Computed values

DD-PBE0 on HSE06 geometries predicts that a vacancy–C defect pair (V_N–C_N) in wurtzite aluminium nitride (#186) (charge +1, spin 1/2, about Cs symmetry, nucleus: N with 4 Al at 1.89 to 1.92 Å, 3.7 Å from the atom with the most spin) has an a_iso(¹⁴N) of 6.13 MHz, a ¹⁴N dipolar HFCC A_dip (A∥ = A_iso + 2A_dip) of 1.72 MHz, a ¹⁴N quadrupole coupling constant e²qQ/h of 0.62 MHz and a Voronoi spin population of the atom of 0.033 electrons.
HSE06 hybrid DFT predicts that a N vacancy in hexagonal gallium mononitride (charge +2, spin 1/2, about C3v symmetry, nucleus: N with 4 Ga at 1.88 to 2.00 Å, 3.3 Å from the atom with the most spin, mean of 3 alike) (remark: this charge is never the stable one) has an a_iso(¹⁴N) of 3.11 MHz, a ¹⁴N dipolar HFCC A_dip (A∥ = A_iso + 2A_dip) of 1.11 MHz, a ¹⁴N quadrupole coupling constant e²qQ/h of 0.64 MHz, an asymmetry parameter η of 0.67, a Voronoi spin population of the atom of 0.021 electrons and a s contribution to the site's PAW-sphere spin magnetisation of 0.001 electrons.
DD-PBE0 on HSE06 geometries gives Ge on Si's site next to a vacancy of N in β-Si3N4 (P63/m) (charge -2, spin 1/2, on the N site with 3 Si at a mean 1.74 Å, about Cs symmetry, nucleus: N with 3 Si at 1.73 to 1.74 Å, 3.52 Å from the atom with the most spin, mean of 2 alike) an a_iso(¹⁴N) of 1.52 MHz, a ¹⁴N dipolar HFCC A_dip (A∥ = A_iso + 2A_dip) of 0.40 MHz, a ¹⁴N quadrupole coupling constant e²qQ/h of -2.28 MHz and a Voronoi spin population of the atom of 0.011 electrons.
DD-PBE0 on HSE06 geometries gives a Fe-on-Si substitution in sinoite (disilicon dinitride oxide) (charge -1, spin 5/2, about C1 symmetry, nucleus: N with 2 Si at 1.67 to 1.68 Å and 1 Fe at 1.89 Å, 1.89 Å from the atom with the most spin) an a_iso(¹⁴N) of 4.31 MHz, a ¹⁴N dipolar HFCC A_dip (A∥ = A_iso + 2A_dip) of -0.79 MHz and a Voronoi spin population of the atom of 0.157 electrons.